With PBEsol, we obtain for BaCu2S2 [I4/mmm] (+1.5% uniaxial strain along [110], other dimensions held) a strain-induced change in total energy of 1.284 meV atom⁻¹ and a uniaxial stress σ (positive in tension) of 1.588 GPa.
With PBEsol, we obtain for NiGe2 (nickel digermanide) [Cmce, no. 64] (under biaxial strain of +1% in the (010) plane) (remark: doubtful) a strain-induced change in total energy of 2.148 meV atom⁻¹.
With PET-OMAD-S (machine-learned potential), we obtain for Ru6CuRhAl16 [C2/m, no. 12] (under biaxial strain of +3% in the (001) plane) a strain-induced change in total energy of 12.76 meV atom⁻¹ and a mean in-plane stress σ∥ (positive = tensile) of 4.949 GPa.
Calculations on TaV2Ge2 [P4/mbm] (-1% uniaxial strain along [100]) with MACE-MPA-0 (machine-learned potential) yield a strain-induced change in total energy of 1.185 meV atom⁻¹ and a uniaxial stress σ (positive in tension) of -2.597 GPa.
Calculations on orthorhombic perovskite cadmium titanate [Pnma, no. 62] (-1.6% axial strain in the [001] direction) with PET-OMAD-S (machine-learned potential) yield a strain-induced change in total energy of 1.971 meV atom⁻¹ and a uniaxial stress σ (positive in tension) of -3.611 GPa.
With PBEsol, we obtain for Cu2ZnSnS4 (CZTS) [I-42m, no. 121] (+1.5% axial strain in the [110] direction) a strain-induced change in total energy of 1.109 meV atom⁻¹ and a uniaxial stress σ (positive in tension) of 1.290 GPa.
With rigid-ion Morse (force field), we obtain for TiSn3O8 [Immm, no. 71] (under biaxial strain of -2% in the (001) plane) a strain-induced change in total energy of 16.32 meV atom⁻¹ and a mean in-plane stress σ∥ (positive = tensile) of -11.79 GPa.
Calculations on CoNi2Cu3Al6 [Pm] (+1.5% biaxial strain in the (001) plane) with r²SCAN (remark: doubtful) yield a strain-induced change in total energy of 3.999 meV atom⁻¹ and a mean in-plane stress σ∥ (positive = tensile) of 3.499 GPa.
With MEAM (force field), we obtain for CoPd2 [Immm, no. 71] (under biaxial strain of +0.75% in the (001) plane) a strain-induced change in total energy of 2.256 meV atom⁻¹ and a mean in-plane stress σ∥ (positive = tensile) of 3.549 GPa.
Calculations on CdI3 [C2, no. 5] (under biaxial strain of +2.4% in the (100) plane) with PET-MAD-S 1.6 (machine-learned potential) yield a strain-induced change in total energy of 2.001 meV atom⁻¹ and a mean in-plane stress σ∥ (positive = tensile) of 0.275 GPa.
With PET-MAD-S 1.6 (machine-learned potential), we obtain for TiNb4C4 [I4/m, no. 87] (+1% axial strain in the [110] direction) a strain-induced change in total energy of 1.255 meV atom⁻¹ and a uniaxial stress σ (positive in tension) of 3.372 GPa.
With PET-OMAD-S+D3(BJ) (machine-learned potential), we obtain for WMo2Se6 [P-6m2, no. 187] (under biaxial strain of -3% in the (0001) plane) a strain-induced change in total energy of 26.75 meV atom⁻¹ and a mean in-plane stress σ∥ (positive = tensile) of -7.733 GPa.
With optB88-vdW, we obtain for L12 TiPd3 [Pm-3m, no. 221] (+2.4% equibiaxial strain in (111), other strain components zero) a strain-induced change in total energy of 22.23 meV atom⁻¹ and a mean in-plane stress σ∥ (positive = tensile) of 8.918 GPa.
Calculations on K3AsP2 [C2/c, no. 15] (under uniaxial strain of +1.6% in the [100] direction, other dimensions fixed) with LDA yield a strain-induced change in total energy of 0.778 meV atom⁻¹ and a uniaxial stress σ (positive in tension) of 0.519 GPa.
Calculations on Mo6SnPb [Pm-3] (-0.75% biaxial strain in the (001) plane) with PET-OMAD-S (machine-learned potential) yield a strain-induced change in total energy of 2.808 meV atom⁻¹ and a mean in-plane stress σ∥ (positive = tensile) of -3.668 GPa.
With PET-MAD-S 1.6 (machine-learned potential), we obtain for Ta2W3C2N3 [Amm2, no. 38] (-4.5% equibiaxial strain in (010), other strain components zero) a strain-induced change in total energy of 118.0 meV atom⁻¹ and a mean in-plane stress σ∥ (positive = tensile) of -44.80 GPa.
Calculations on Ba4CaTe5 [R-3m] (+1.5% biaxial strain in the (0001) plane) with PBEsol yield a strain-induced change in total energy of 2.516 meV atom⁻¹ and a mean in-plane stress σ∥ (positive = tensile) of 0.692 GPa.
With MACE-MPA-0 (machine-learned potential), we obtain for ZrB12 (zirconium dodecaboride) [Fm-3m, no. 225] (under biaxial strain of +1% in the (001) plane) a strain-induced change in total energy of 1.843 meV atom⁻¹ and a mean in-plane stress σ∥ (positive = tensile) of 3.764 GPa.
Calculations on YbPt5 [Cm, no. 8] (under biaxial strain of +1% in the (001) plane) with SevenNet-l3i5 (machine-learned potential) yield a strain-induced change in total energy of 2.354 meV atom⁻¹ and a mean in-plane stress σ∥ (positive = tensile) of 2.144 GPa.
With PET-OMAD-S (machine-learned potential), we obtain for RbYS2 [R-3m, no. 166] (shear strain of +1.2% between the [11-20] and [0001] directions) a strain-induced change in total energy of 0.324 meV atom⁻¹ and a σ_shear of 0.327 GPa.
Calculations on tetragonal calcium titanate (under uniaxial strain of +1.5% in the [110] direction, other dimensions fixed) with PBEsol yield a strain-induced change in total energy of 2.464 meV atom⁻¹ and a uniaxial stress σ (positive in tension) of 4.660 GPa.
Calculations on Ti2WAl2 [C2/m, no. 12] (under biaxial strain of +2.4% in the (001) plane) with EAM (force field) (remark: doubtful: it relaxed to a cell whose proportions differ from the given one's by over 8%) yield a strain-induced change in total energy of 10.40 meV atom⁻¹ and a mean in-plane stress σ∥ (positive = tensile) of 3.851 GPa.
Calculations on Ba3Sc4O9 [R-3, no. 148] (under biaxial strain of -2% in the (0001) plane) with PET-MAD-S 1.6+D3(BJ) (machine-learned potential) yield a strain-induced change in total energy of 10.97 meV atom⁻¹ and a mean in-plane stress σ∥ (positive = tensile) of -6.370 GPa.
Calculations on Ba2LuWO6 [P4/mmm, no. 123] (under uniaxial strain of +2% in the [100] direction, other dimensions fixed) with MACE-MPA-0 (machine-learned potential) yield a strain-induced change in total energy of 4.028 meV atom⁻¹ and a uniaxial stress σ (positive in tension) of 4.067 GPa.